Formula & Symmetry & Functional & Remark & Magnetization M [μB per atom] & experiment \\
\hline
Sr7AgZr8(BO3)16 & P-1 & r2SCAN0 & the magnetic order is undecided & 0.01 & - \\
spinel MgMn$_{2}$O$_{4}$ & I4$_{1}$/amd, #141 & r2SCAN & - & 0.00 & MgMn2O4 (phase not stated): saturation moment per atom = 0.029 μB (4.2 K, approximate) \\
Cu$_{24}$Ta$_{8}$OSe$_{31}$ & R3m, #160 & r2SCANh & - & 0.00 & - \\
Mg4Te3Se & I-42m & r2SCAN+rVV10 & - & 0.00 & - \\
ullmannite-type BiIrSe & - & HSE06 & - & 0.00 & - \\
Sr$_{8}$Zr$_{7}$MoO$_{24}$ & P$\bar{1}$, #2 & r2SCAN0 & - & 0.00 & - \\
SnMo$_{2}$O$_{8}$ & P2/c, #13 & HSE06 & - & 0.00 & - \\
NaCa3Al5SiO13 & P1 & r2SCAN & - & 0.00 & - \\
Y3Ru2Au & P4/mmm & r2SCAN & - & 0.00 & - \\
W$_{4}$Mo$_{5}$ & I4/mmm, #139 & r2SCAN & - & 0.00 & - \\
Ba$_{5}$Ga$_{6}$O$_{14}$ & Cmc2$_{1}$, #36 & r2SCAN & - & 0.00 & - \\
K2PdF5 & P4/mmm & r2SCAN+rVV10 & - & 0.00 & - \\
Y$_{7}$MnAl$_{24}$O$_{48}$ & P1, #1 & r2SCAN & the magnetic order is undecided & 0.05 & - \\
MnSn$_{2}$I$_{6}$ & C2/m, #12 & r2SCAN+U+rVV10 & the magnetic order is undecided & 0.00 & - \\
Cs$_{2}$LiTbCl$_{6}$ & Fm$\bar{3}$m, #225 & r2SCAN & 4f moments left out & 0.00 & - \\
Hf2GeSb3 & P-4m2 & r2SCAN & - & 0.00 & - \\
In$_{2}$Mo$_{3}$O$_{12}$ & Pbcn, #60 & r2SCAN & - & 0.00 & - \\
LiScB2O5 & P-1, triclinic & HSE06 & - & 0.00 & - \\
SrMg$_{2}$Bi$_{2}$ & P$\bar{3}$m1, #164 & r2SCAN & - & 0.00 & - \\
KCdZn$_{2}$(BO$_{3}$)$_{2}$F & P$\bar{3}$1c, #163 & r2SCAN & - & 0.00 & - \\
CaAg2Te2 & P-3m1 & HSEsol & - & 0.00 & - \\
Fe$_{2}$Ga$_{2}$Se$_{5}$ & C2/m, #12 & r2SCAN+rVV10 & - & 0.00 & - \\
Ag8Al7O12(AsO4) & P1 & r2SCANh & - & 0.00 & - \\
Co$_{6}$H & P$\bar{3}$1m, #162 & r2SCAN & - & 1.49 & - \\